DFT results

the Mg-Ag-Ga compound Mg3Ag2Ga9 (Immm, orthorhombic) was studied in DFT-r2SCAN, where its average Bader volume per Mg atom equals 7.3 Å^3, its average Bader volume per Ag atom equals 20.7 Å^3 and its average Bader volume per Ga atom equals 21.0 Å^3.

the Mg-Mn-Au compound Mg4MnAu5 (P4/mmm, tetragonal) was studied in DFT-r2SCAN, where its average Bader volume per Mg atom equals 5.7 Å^3, its average Bader volume per Mn atom equals 11.5 Å^3 and its average Bader volume per Au atom equals 27.8 Å^3.